Sn<sub>5</sub>Si<sub>4</sub>Ge [R3m, rhombohedral]; GFN1-xTB (tight binding); mixing energy relative to SnGe and SnSi in the R3m structure -7.398 meV atom⁻¹